Simulation summary

[RPBE] brucite-type ferrous hydroxide, compare: mixture: E_form (GGA-RPBE) = -0.790 eV/atom, maximum atomic moment m_max at the RPBE level = 3.49 μ_B [lab value: formation enthalpy -569 kJ/mol (298 K, precipitate)]